Calculated properties

vapor-phase ligand metathesis of AlHF2 with SiH4 giving AlH2F and SiH3F by transition-state theory with Eckart tunneling on PBE0-D3(BJ)//ωB97X-D3(BJ) (remark: not checked against measurements) => log10 k_HPL at 100 °C (k in cm³/molecule/s) -19.7, log10 k_HPL at 200 °C (k in cm³/molecule/s) -18.2, log10 k_HPL at 300 °C (k in cm³/molecule/s) -17.3, log10 k_HPL at 400 °C (k in cm³/molecule/s) -16.6
the gas-phase abstraction Al(CH3CH(CH3)O)(CH3)2 + Cl → Al(CH3CH(CH3)O)(CH2)(CH3) + HCl by transition-state theory with Eckart tunneling on PW6B95-D3(BJ)//ωB97X-D3(BJ) (remark: overstated, as the saddle lies below the reactants; the pair may be trapped as a complex) => log10 k_HPL at 100 °C (k in cm³/molecule/s) -9.4, log10 k_HPL at 200 °C (k in cm³/molecule/s) -9.5, log10 k_HPL at 300 °C (k in cm³/molecule/s) -9.8, log10 k_HPL at 400 °C (k in cm³/molecule/s) -10.1
gas-phase oxidative addition Pt(acac)2 + CH3OH → PtH(CH3O)(acac)2, acac: acetylacetonate by transition-state theory with Eckart tunneling on PBE0-D3(BJ)//ωB97X-D3(BJ) (remark: the same calculation in ωB97M-V missed its lab check on rates; may be far slower at low pressure) => log10 k_HPL at 100 °C (k in cm³/molecule/s) -40.3, log10 k_HPL at 200 °C (k in cm³/molecule/s) -34.8, log10 k_HPL at 300 °C (k in cm³/molecule/s) -31.1, log10 k_HPL at 400 °C (k in cm³/molecule/s) -28.5
homogeneous gas-phase protolytic reaction between MoO(NH2)2Cl2 and NH3 producing MoO(NH2)3Cl and HCl by transition-state theory with Eckart tunneling on CCSD(T)//ωB97X-D3(BJ) (remark: the same calculation in ωB97M-V missed its lab check on rates; a lower saddle may exist; its basis overbinds saddles with such heavy atoms, so the barrier is probably too low) => log10 k_HPL at 100 °C (k in cm³/molecule/s) -21.0, log10 k_HPL at 200 °C (k in cm³/molecule/s) -19.5, log10 k_HPL at 300 °C (k in cm³/molecule/s) -18.5, log10 k_HPL at 400 °C (k in cm³/molecule/s) -17.8